Relaxed structures from a DFT study of the gas-phase ligand exchange Ti(CH3CH(CH3)O)4 + Si2H6 → TiH(CH3CH(CH3)O)3 + CH3CH(CH3)OSiH2SiH3

They can include metastable forms and fragments. Learned potentials proposed many of the starting structures.

The products' complex (12 C, 34 H, 4 O, 2 Si and 1 Ti atoms, singlet), relaxed in ωB97X-D3(BJ):
53
pbc="F F F"
Ti 0.216 -0.083 0.163
C 0.562 1.92 3.266
H -0.265 2.554 2.912
H 0.156 0.929 3.527
H 0.986 2.375 4.175
C 1.626 1.777 2.183
H 2.006 2.781 1.916
C 2.797 0.905 2.621
H 3.305 1.344 3.494
H 3.528 0.805 1.804
H 2.437 -0.101 2.891
O 1.041 1.241 1.013
C -1.616 -1.675 -2.276
H -2.454 -1.218 -1.733
H -2 -2.17 -3.181
H -0.922 -0.877 -2.58
C -0.906 -2.701 -1.409
H -1.619 -3.494 -1.131
C 0.312 -3.32 -2.076
H 0.018 -3.82 -3.012
H 0.777 -4.073 -1.42
H 1.053 -2.539 -2.299
O -0.499 -2.074 -0.16
C 1.28 1.883 -2.47
H 0.759 2.38 -1.637
H 0.528 1.534 -3.197
H 1.924 2.628 -2.965
C 2.101 0.704 -1.955
H 2.818 1.079 -1.2
C 2.87 0 -3.067
H 2.174 -0.375 -3.835
H 3.431 -0.856 -2.661
H 3.583 0.687 -3.549
O 1.252 -0.24 -1.323
C -3.03 1.866 1.236
H -3.832 1.139 1.027
H -2.538 1.573 2.176
H -3.484 2.861 1.372
C -2.022 1.879 0.092
H -1.216 2.599 0.335
C -2.653 2.27 -1.24
H -3.456 1.562 -1.503
H -3.083 3.283 -1.189
H -1.9 2.251 -2.043
O -1.444 0.591 -0.029
Si -0.163 -2.99 1.233
H 0.527 -1.058 1.582
H -0.777 -4.304 0.837
H 1.28 -3.287 1.413
Si -1.198 -2.189 3.148
H -2.048 -3.199 3.846
H -2.06 -1.037 2.773
H -0.16 -1.718 4.104
